First-principles data

Calculations on BaHBr [P4/nmm] with WC yield a calculated E_g of 3.06 eV. Calculations on w-BN [P63mc] with GW (G0W0 from PBE) yield a calculated E_g of 6.75 eV. As measured, BN (hexagonal, P63/mmc) has a band gap of 6.4 eV (approximate). With PBE+D3(BJ), we obtain for VPt₂Se₄Te₂ [P-3m1, No. 164] (-2% biaxial strain parallel to (0001)) a calculated E_g of 0.00 eV. Calculations on Hf₂ZrCr₂N₅ [R3m, No. 160] (+1.5% biaxial strain parallel to (0001)) with TPSS yield a calculated E_g of 0.00 eV. Calculations on BSbO₄ [I4₁/amd, No. 141] with LDA (VWN) yield a calculated E_g of 1.66 eV. Calculations on Ge2TiSnO6 [I4mm] (at 6 GPa) with RPBE yield a calculated E_g of 1.75 eV. With PBE, we obtain for Pb3Ge3WO12 [R3] (+1% biaxial strain in the (0001) plane) a calculated E_g of 3.70 eV. With PBE, we obtain for ordered ZnS₀.₅Se₀.₅ [P3m1, No. 156] (P = 2 GPa) a calculated E_g of 1.69 eV. Calculations on IrNi7Ge2Si6 [Pm] (+1% biaxial strain in the (001) plane) with PBE yield a calculated E_g of 0.00 eV. With TPSS, we obtain for InCuSn2 [P-6m2] (on the lattice of AuCuSn2) a calculated E_g of 0.00 eV. With HSE06@PBE, we obtain for 4H-SiC a calculated E_g of 3.19 eV. As measured, it has a band gap of 3.26 eV (4H, below 5 K). Calculations on WO₂F₂ [Pmc2₁, No. 26] (-1% biaxial strain parallel to (100)) with LDA yield a calculated E_g of 1.59 eV. Calculations on WMoSSe₃ [P3m1, No. 156] (shear strain of +4.5% between the [1-100] and [11-20] directions) with HSE06@PBE yield a calculated E_g of 1.29 eV. Calculations on ordered W₀.₅Mo₀.₅N [P-3m1, No. 164] (+3.6% equibiaxial strain in (0001), other strain components zero) with r2SCAN yield a calculated E_g of 0.00 eV. With r2SCAN, we obtain for Co₃Zn₂O₈ [P6₃mc, No. 186] (+0.5% biaxial strain parallel to (0001)) a calculated E_g of 0.45 eV. With rSCAN, we obtain for NiSb [Fm-3m, No. 225] a calculated E_g of 0.00 eV.